Calculated properties

* HfHg (P4/mmm): r²SCAN+rVV10 largest atomic magnetic moment 0.35 μ_B, magnetisation μ0M 0.16 T, abs((N_↑ − N_↓)/(N_↑ + N_↓)) at EF 27 %, energy of the lowest non-ferromagnetic order relative to the ferromagnetic state 5 meV per magnetic atom
* In3 La4 Te1 (Pm-3m): DFT (r2SCAN) largest atomic magnetic moment 0.30 μ_B, magnetisation μ0M 0.04 T, abs((N_↑ − N_↓)/(N_↑ + N_↓)) at EF 4 %, energy of the lowest non-ferromagnetic order relative to the ferromagnetic state 16 meV per magnetic atom